According to PBEsol, ordered Cd₀.₅Hg₀.₅S₀.₂₅Se₀.₅Te₀.₂₅ (Amm2) has a calculated electronic band gap of 0.00 eV.
According to HSE12s, Mo (Im3̄m) (+3% strain along [001], no Poisson relaxation) has a calculated electronic band gap of 0.00 eV. Measurements on unstrained Mo (Im-3m) find a band gap of 0 eV (a metal, no gap).
At the PBEsol+DMFT level, Pd₅CuTi₂ (I4/mmm) ((001) biaxial strain, ε = -3.6%) shows a calculated electronic band gap of 0.00 eV.
According to vdW-DF2, BaSrNBr (R3m) has a calculated electronic band gap of 1.53 eV.
At the PBEsol level, InVTiC (P6₃mc) shows a calculated electronic band gap of 0.00 eV.
At the r2SCAN+SOC level, TiNb₂SiC₄ (P3m1) (+0.8% uniaxial strain parallel to [112̄0]) shows a calculated electronic band gap of 0.00 eV.
At the HSE06 level, TiSi₃O₈ (P4̄) (fixed GeSi₃O₈ cell) shows a calculated electronic band gap of 6.57 eV.
According to HSE06, LuTaO4 (Cmcm) has a calculated electronic band gap of 6.07 eV.
According to PBEsol, rock-salt ThN (Fm-3m) has a calculated electronic band gap of 0.00 eV.
At the LDA level, B₆AsN₅ (P31m) shows a calculated electronic band gap of 3.68 eV.
According to r2SCAN, MgHg4STe4 (I-4m2) (at 1.5 GPa) has a calculated electronic band gap of 0.20 eV.
According to HISS+SOC, CuRuHfSc (F4̄3m) has a calculated electronic band gap of 0.00 eV.